{"formula": "amorphous In-Ga-O with In:Ga = 1:5", "case": "Ga atom (bonded to 4 O; 3.68 Å from the defect) at interstitial H (charge -1; as H on metal; nearest metals Ga at 1.5 Å, In at 2.3 Å, Ga at 2.3 Å, Ga at 3.5 Å and Ga at 3.5 Å)", "xc": "DFT-r2SCAN", "remark": "such values missed their lab check; a learned potential made the glass; usually not the lowest form at this charge; includes a lasting rearrangement of the glass", "nuclear quadrupole coupling constant C_Q of ⁷¹Ga [MHz]": 20.0, "quadrupolar asymmetry": 0.70}
{"formula": "third transition state in the aqueous cleavage of the Si-O bond of Si(OH)F2-OH by HF", "case": "3 further explicit waters, etchant at 1 mol/L, associative path; at this point: Si-O breaks", "xc": "B3LYP-D4/C-PCM", "remark": "the vibrations don't confirm a saddle", "magnitude of the imaginary vibrational frequency [cm^-1]": 27}
{"formula": "θ-Al2O3", "sg": "C2/m", "case": "interstitial H next to interstitial H, charge -1, spin 1/2, about C1 symmetry, nucleus: Al with 4 O at 1.76 to 1.83 Å and 1 H at 2.00 Å, 2.0 Å from the atom with the most spin", "xc": "r²SCAN on HSE06 geometries", "remark": "this charge is never the stable one; the isotropic part lacks core polarization", "isotropic hyperfine parameter a for ²⁷Al [MHz]": 11.2, "²⁷Al dipolar hyperfine coupling b (A∥ = a_iso + 2b) [MHz]": 7.42}
{"formula": "AlClI2 adsorbed on Al-terminated D023-ZrAl3(110)", "xc": "rev-vdW-DF2", "remark": "this method missed its lab check on binding energies; some starts fell apart, so it may be short-lived", "harmonic-oscillator adsorption free energy at 10 Pa, 200 °C [eV]": -1.16, "harmonic-oscillator adsorption free energy at 10 Pa, 300 °C [eV]": -0.89, "harmonic-oscillator adsorption free energy at 10 Pa, 400 °C [eV]": -0.62}
{"formula": "clean (100) surface of germanium with p(2×2) ordering of buckled dimers", "case": "C atom (bonded to O and Co; one of 5 alike) of intact adsorbed dicobalt hexacarbonyl tert-butylacetylene, surface coverage 0.78 nm⁻²", "xc": "PBEsol ΔSCF on r²SCAN+rVV10 geometries", "remark": "its lab check passed, but had no case like this; partly dissociated, with a bond stretched by over 18%; less sure, as electrons probably drifted into a level that the hole pulls down", "EB(C 1s) (adsorbate-free surface E_vac = 0, calibrated to one experimental line) [eV]": 291.92}
{"formula": "a-SnO2", "case": "one Ar atom, at one cell's bottleneck, in a ring of 5 Sn and 5 O atoms, centred 1.63 Å from the nearest atom of the undisturbed glass, closest contact Ar to O 2.40 Å", "xc": "PBE0-D3(BJ) on r²SCAN+rVV10 geometries", "remark": "not checked against measurements; a learned potential made the glass; bonds of the glass change", "overall permeation barrier along the optimal minimum-energy path (MEP) through the glass, referenced to the isolated gas species [eV]": 4.41, "diffusion activation energy ED (maximum along the most favourable pathway through the glass, measured from the most stable site) [eV]": 4.29}
{"formula": "h-BN", "sg": "P63/mmc", "case": "Al on B's site next to N on B's site, at the measured lattice, charge +1, spin 1/2, about C1 symmetry, nucleus: N with 1 N at 1.40 Å and 2 B at 1.47 to 1.52 Å, 1.4 Å from the atom with the most spin", "xc": "DFT-HSE06", "isotropic part of the nitrogen-14 hyperfine tensor [MHz]": 0.53, "nitrogen-14 anisotropic hyperfine parameter (A∥ − a)/2 [MHz]": 5.55, "¹⁴N quadrupole coupling constant e²qQ/h [MHz]": 5.67, "η_EFG": 0.27, "atomic spin population (Voronoi partitioning) [electrons]": 0.086, "local s-channel spin population (PAW-sphere projection) [electrons]": 0.001}
{"formula": "elementary step HCOOH* → HCOO* + H* on the Ru(0001) surface precovered by 1.9 chd nm⁻²", "case": "1.59 nm² cell, chd: 1,3-cyclohexadiene", "xc": "RPBE//rev-vdW-DF2", "remark": "not checked against measurements", "surface reaction energy ΔE, each adsorbate in its own cell [eV]": -1.04}